First-principles data

Q: What does PBE+D3(BJ) give for a 2D sheet of ordered WS₀.₅Se₁.₅ [P2₁/m, No. 11] (2 monolayers)?
A: The conduction band minimum below the vacuum level is 3.92 eV.

Task: estimate the DFT (LDA) result for arsenic-site tin (Sn_{As}) in As2 Ge1 K2 [C2/c, No. 15] (1 of 12 replaced) (remark: doubtful: it includes the strain energy of another functional's geometry).
Answer: ΔE_sub 1.21 eV

Q: What does PBEsol+U give for a (100)-oriented O4 Sn1 Ti1 surface [I4̄m2, No. 119] (7.8 Å thick film)?
A: The ionization potential is 7.11 eV.

Q: What does rigid-ion Morse (force field) give for a (010)-oriented ordered Sn₀.₅Ge₀.₅O₂ surface [P2₁/c, No. 14] (4.9 Å thick film)?
A: The surface energy per unit area is 1.99 J m-2.

Q: What does DFT-PBE give for the (10-10) surface of w-BN [P63mc] (8.8 Å film) (remark: doubtful: it includes the strain energy of another functional's geometry)?
A: The surface energy per unit area is 1.96 J m-2.

Task: estimate the DFT (LDA) result for a (0001)-oriented hcp Fe surface (9.6 Å thick film) (remark: doubtful).
Answer: WF 5.24 eV
When Fe (Im-3m) is measured, the work function is 4.5 eV (approximate value).

Task: estimate the PW91 result for a (112̄0)-oriented As1 In2 N1 surface [R3m, No. 160] (7.7 Å thick film).
Answer: ionization potential 4.82 eV

Q: What does DFT-PBEsol give for the (110) surface of NbAs [I41md] (4.9 Å film)?
A: The surface energy per unit area is 1.80 J m-2.